Simulation summary

Within r²SCAN, a (110)-oriented surface of MgCd2O3 (Cmc21, No. 36) is found to have a surface energy per unit area of 1.12 J m⁻². A (001)-oriented surface of YTaGe (P4/nmm, No. 129) was studied in r²SCAN+rVV10, where its surface energy per unit area equals 1.15 J m⁻². A (0001)-oriented surface of Th4Os2I3 (P-3m1, No. 164) was studied in r²SCAN+rVV10, where its surface energy per unit area equals 0.13 J m⁻². The (113) surface of ZrVFe (Amm2) was studied in r²SCAN, where its surface energy per unit area equals 2.37 J m⁻².